Calculated properties

Compound & Space group & System & Method & Remark & Result \\
\hline
GeSb2Te4 & R3m & In substituting for Sb (site 2 of 2), 1 in 8 & HSE06 hybrid DFT & doubtful: it includes the strain energy of another functional's geometry & ΔE_sub -0.60 eV \\
Lu2S2Te (010) & Immm & 5.2 Å film & DFT-LDA & doubtful: it includes the strain energy of another functional's geometry & E_surf 0.48 J/m² \\
Ta2W2MoS10 & - & 2D slab & r²SCAN+rVV10 & - & ionization potential (IP) 5.94 eV \\
Li4SeO5 (001) & C2/c & 3.9 Å film & HSE06 hybrid DFT & - & ⟨d_NN⟩ 1.780 Å; geometric slab thickness excluding atomic radii 2.628 Å; closest atom–atom distance 1.689 Å \\